gaseous RuMe, name: methylruthenium by binary-encounter-Bethe (BEB) theory on G0W0 levels//ωB97X-D3(BJ) (remark: not checked against measurements) -> peak electron-impact total ionization cross section (TICS) 11.7 Å², E(σ_max) for electron-impact ionization 65 eV
gaseous AlBr3(PMe3), name: tribromo(trimethylphosphine)aluminium by binary-encounter-Bethe (BEB) theory on G0W0 levels//ωB97X-D3(BJ) (remark: this method missed its lab check) -> peak electron-impact total ionization cross section (TICS) 29.0 Å²
gaseous MgCp(SH), name: (cyclopentadienyl)(sulfanyl)magnesium by binary-encounter-Bethe (BEB) theory on G0W0 levels//ωB97X-D3(BJ) (remark: this method missed its lab check) -> peak electron-impact total ionization cross section (TICS) 18.9 Å²
gaseous B2Cl4, name: diboron tetrachloride by binary-encounter-Bethe (BEB) theory on Hartree-Fock orbitals with an ωB97M-V threshold (remark: this method missed its lab check) -> peak electron-impact total ionization cross section (TICS) 14.9 Å²
gaseous CoCl2(SMe2), name: dichloro(dimethyl sulfide)cobalt by binary-encounter-Bethe (BEB) theory on G0W0 levels//ωB97X-D3(BJ) (remark: not checked against measurements) -> peak electron-impact total ionization cross section (TICS) 19.3 Å², E(σ_max) for electron-impact ionization 78 eV
gaseous SiCl2(OSiMe3), name: dichloro(trimethylsiloxo)silicon by binary-encounter-Bethe (BEB) theory on G0W0 levels//ωB97X-D3(BJ) (remark: this method missed its lab check) -> peak electron-impact total ionization cross section (TICS) 23.8 Å²
gaseous MoCl4(NEt2), name: tetrachloro(diethylamido)molybdenum by binary-encounter-Bethe (BEB) theory on G0W0 levels//ωB97X-D3(BJ) (remark: not checked against measurements) -> peak electron-impact total ionization cross section (TICS) 33.0 Å², E(σ_max) for electron-impact ionization 70 eV
gaseous SiH2(NSi2H6), name: (disilylamido)dihydridosilicon by binary-encounter-Bethe (BEB) theory on G0W0 levels//ωB97X-D3(BJ) (remark: this method missed its lab check) -> peak electron-impact total ionization cross section (TICS) 15.0 Å²
gaseous NO, name: nitric oxide by binary-encounter-Bethe (BEB) theory on G0W0 levels//ωB97X-D3(BJ) (remark: this method missed its lab check) -> peak electron-impact total ionization cross section (TICS) 2.94 Å²
gaseous TiMe, name: methyltitanium by binary-encounter-Bethe (BEB) theory on G0W0 levels//ωB97X-D3(BJ) (remark: not checked against measurements) -> peak electron-impact total ionization cross section (TICS) 9.19 Å², E(σ_max) for electron-impact ionization 62 eV
gaseous IrCp(CO)(CNMe), name: carbonyl(cyclopentadienyl)(methyl isocyanide)iridium by binary-encounter-Bethe (BEB) theory on G0W0 levels//ωB97X-D3(BJ) (remark: not checked against measurements) -> peak electron-impact total ionization cross section (TICS) 30.3 Å², E(σ_max) for electron-impact ionization 73 eV